First-principles data

Within RPBE//rev-vdW-DF2, F-covered Ir(100) surface (atomic F adlayer) (1.19 nm² cell) (remark: a forced packing, past saturation) is found to have a mean formation energy per adsorbate (23.5 per nm², against F2(g)) of -0.82 eV.